Calculated properties

formula, system, method, remark, "N 1s BE (vs. E_vac of the adsorbate-free surface, one-point calibration to experiment) [eV]", N 1s BE shift from the substrate signal [eV], initial-state term of ΔEB(N 1s) relative to the substrate line [eV], final-state relaxation term in BE(N 1s) − BE(substrate N 1s) [eV]
"Si3N4 (amorphous, 4.3 NH2 + 4.3 NH per nm²)", "N atom (bonded to 2 H and C, and to Si of the surface; donating an H bond to N) of intact adsorbed BuNH2, surface coverage 0.86 nm⁻²", r²SCAN ΔSCF on r²SCAN+rVV10 geometries, "its lab check passed, but had no case like this; one small patch, and a learned potential made the glass; the surface is metastable, as it has a lower form; a bond of the surface opens", 405.44, 4.42, 3.65, 0.77